| compound | symmetry | case | method | remark | result |
|---|---|---|---|---|---|
| clean Ge(001)-2×1 | - | reaction SiH4(g) → SiH3* + H* (dissociative adsorption; SiH3 goes to the P atom and H to the Ge atom) at the two atoms of one dimer (bare Ge and bare P), 2.56 nm² cell | r²SCAN+rVV10 | not checked against measurements | adsorption energy before reaction (negative if bound) -0.40 eV; reaction energy (from the separated reactants to the product) -1.32 eV |
| gas-phase reaction GeH2(NMe2)2 → GeH(NMe2)2 + H | - | - | ωB97M(2)//PBE0-D3(BJ) | - | bond dissociation enthalpy at 298 K 340.8 kJ/mol |
| C | Fd-3m | Mg on C's site next to interstitial C, charge -2, atom: C with 3 C at 1.33 to 1.39 Å, bonded to the defect's own C | PBEsol ΔSCF on r²SCAN geometries | such values missed their lab check | core-level C 1s binding-energy shift (relative to the perfect crystal) -6.14 eV |
| H/GaN(000-1) | - | neutral O atom on N's site, three out of four top-layer atoms carry H, 1.05 nm² simulation cell | HSE06-D3(BJ)//r²SCAN+rVV10 | r2SCAN+rVV10 missed its lab check; its electronic state is in doubt; the polar slab has an unscreened field | segregation energy from the fifth atomic layer to the top atomic layer (a covered site) (negative if favourable) 0.80 eV; segregation energy from the fifth atomic layer to the top atomic layer (a threefold site) (negative if favourable) -0.93 eV; segregation energy from the fifth atomic layer to the third atomic layer (negative if favourable) -0.05 eV |
| the gas-phase dissociation GaH3(OH2) → GaH2(OH2) + H | - | - | r²SCAN-D4//ωB97X-D3(BJ) | not checked against measurements | bond dissociation energy at 0 K 3.40 eV |
| a-GaZnO (Ga:Zn = 1:2) | - | Zn atom (bonded to 4 O; 3.14 Å from the defect) at an O vacancy (charge +2; the missing O was bonded to 1 Ga and 3 Zn; nearest metals Ga at 2.1 Å, Zn at 2.2 Å, Zn at 2.4 Å, Zn at 3.1 Å and Zn at 3.1 Å) | r2SCAN | not checked against measurements; a learned potential made the glass; without the cell's charged background, about 0.2 eV higher per unit of positive charge; with the core hole its sign may differ | initial-state Zn 1s binding-energy shift (relative to its element's mean in the defect-free film) -0.25 eV; initial-state Zn 1s binding-energy shift (relative to the same atom without the defect) 0.00 eV |
| CHOH* → COH* + H* on Ni/Si-terminated NiSi(111) | - | - | r²SCAN+rVV10//rev-vdW-DF2 | the same calculation in rev-vdW-DF2 missed its lab check | activation barrier from the adsorbed reactant 1.13 eV |
| β-Si3N4 | - | Si-site Cr, charge +1, spin 1/2, about Cs symmetry, nucleus: Si with 4 N at 1.72 to 1.76 Å, 2.96 Å from the atom with the most spin, mean of 2 alike | r²SCAN on HSE06 geometries | - | net spin on the atom (in its Voronoi cell) 0.008 electrons |
| porous low-k organosilicate glass (SiCOH) with two methyl groups per three Si atoms (simulated as Si27C18O45H54) | - | reaction Si-O + H2 → Si-H + H-O of one molecule with one Si-O bond, for one representative 1.61 Å Si–O bond, attacked Si coordinated by 4 O, leaving O by 2 Si, Si–O–Si angle 143° | rev-vdW-DF2 on r²SCAN+rVV10 geometries | not checked against measurements; the glass is a bond-switching model | energy of the molecule beside the bond before it reacts (relative to the free gas and the empty glass) -0.08 eV |
| gaseous Ru(OAc)3 | - | name: tris(acetato)ruthenium | ωB97M-V without VV10//ωB97X-D3(BJ) | not checked against measurements | mean static electronic polarizability 18.9 Å³ |
| the reaction CH3C(CH3)CHC(CH3)CH3* → Hdmpd* + H* on Ru(0001) | - | Hdmpd: 2,4-dimethyl-1,3-pentadiene | rev-vdW-DF2 | not checked against measurements | reaction energy (each species adsorbed separately) -0.53 eV |
| gas-phase dissociative ionization e⁻ + Hf(OMe)4(NHMe2) → Hf(OMe)4⁺ + HNMe2 + 2 e⁻ | - | - | r²SCAN-D4//ωB97X-D3(BJ) | not checked against measurements | thermochemical threshold energy at 0 K 9.51 eV |
| perovskite SrTiO3 with 1 Ti replaced by Hf in a supercell of 4 formula units | - | (001) film, -2% epitaxial strain, P4 structure | r²SCAN+rVV10 | not checked against measurements; for one orientation of the dopants | mean bond length of Sr 2.709 Å; shortest bond of Sr 2.544 Å; effective coordination number of Sr 10.5; largest displacement of Sr from its ideal site 0.12 Å; mean bond length of Hf 2.049 Å; shortest bond of Hf 2.038 Å |
| the reaction Al(C2H5)3I* → Al(C2H5)3* + I* on Al-terminated θ-CuAl2(001) | - | - | r²SCAN+rVV10//rev-vdW-DF2 | this method puts whole depositions too far uphill | reaction energy (each species adsorbed separately) -0.31 eV |
| TMA/MgO(100) (clean surface) | - | molecular adsorption, coverage 0.71 nm⁻² | RPA@PBEsol//r²SCAN+rVV10 | not checked against measurements; counts from the monomer, though the vapour can be largely dimers | adsorption energy (negative if bound) -1.64 eV |
| amorphous SiO2 of ordinary density, built by bond switching | - | one N2 molecule, at one cell's lowest site, centred 3.25 Å from the nearest atom of the undisturbed glass, closest contact N to O 3.13 Å | r²SCAN+rVV10 | not checked against measurements; the glass is a bond-switching model | solution energy (from the free gas, negative if bound) -0.30 eV; zero-point correction to the solution energy 0.02 eV |